Computed values

We ran MS-PBEl on tetragonal rutile vanadium dioxide (spins up-up-down-down) and found that its maximum site-projected spin moment is 0.968 μ_B and its relative energy (FM start = 0) is 90.97 meV per V atom.

We ran r2SCAN on Pb5Se7SnZn (R3m) and found that its V/N is 27.8 A^3/atom.

When BaCuGa3 (I4mm) (+2.4% biaxial strain in the (001) plane) is calculated with r2SCAN, the lattice parameter along the a axis is 4.525 Å, the unit-cell edge length c is 10.66 Å, the D_calc is 6.240 g cm⁻³, the nearest-neighbor distance averaged over all atoms is 2.735 Å, the shortest Cu–X distance (X in the first shell) is 2.557 Å and the maximum distance from Cu to its first-shell neighbors is 2.594 Å.

We ran PBEsol on W2Zr3 (I4/mmm) (on the lattice of Ta3W2) and found that its bulk modulus is 220 GPa.

When potassium hexahydridosilicate (Fm-3m) is calculated with PBEsol, the enthalpy of formation is -0.21 eV/atom.

When TaTi5Pt2 (P-4m2) is calculated with PBEsol, the D_calc is 10.72 g cm⁻³, the nearest-neighbor distance averaged over all atoms is 2.571 Å, the lattice parameter along the a axis is 4.994 Å, the unit-cell edge length c is 5.032 Å and the ⟨dNN⟩ (Pt site, 12-fold coordination) is 2.799 Å.

When hcp copper (+3% biaxial strain in the (0001) plane) is calculated with r2SCAN, the lattice parameter along the a axis is 2.610 Å, the unit-cell edge length c is 4.047 Å, the D_calc is 8.843 g cm⁻³, the nearest-neighbor distance averaged over all atoms is 2.523 Å, the shortest Cu–X distance (X in the first shell) is 2.523 Å and the maximum distance from Cu to its first-shell neighbors is 2.610 Å. When unstrained Cu (fcc, Fm-3m) is measured, the density is 8.94 g/cm³.

When AuBiSn (I4mm) is calculated with BEEF-vdW, the N(E) within ~0.2 eV of EF is 0.391 states/eV per atom and the mean Fermi speed is 8.882 10⁵ m/s.

When Ge6PbSe3Te4 (R3m) is calculated with HSE06 (remark: doubtful: it includes the strain energy of another functional's geometry), the enthalpy of formation is -0.14 eV/atom.

When KLi2LaCl6 (R3) is calculated with sX-LDA, the computed bandgap is 6.15 eV.

We ran PBEsol on LuSbSc (I4/mmm) and found that its V/N is 23.8 A^3/atom.

We ran PBEsol on CoAg4Ni3 (Pm) (remark: doubtful) and found that its enthalpy of formation is 0.27 eV/atom.